Simulation summary

| Compound | System | Theory | Remark | Forward reaction barrier from the adsorbed state [eV] | Apparent barrier referenced to separated reactants [eV] | Energy barrier of the reverse surface reaction, from adsorbed products [eV] |
|---|---|---|---|---|---|---|
| silanol-terminated SiO<sub>2</sub>(101) in the α-cristobalite structure, α<sub>OH</sub> = 4.9 OH/nm² (single silanols only) | reaction O-H* + Co(EtCp)2 → O-Co(EtCp)* + EtCpH (first ligand exchange), lateral cell area of 1.63 nm² | rev-vdW-DF2//r2SCAN+rVV10 | r2SCAN+rVV10 missed its lab check on barriers; a spin crossing wasn't calculated | 1.33 | 0.53 | 0.59 |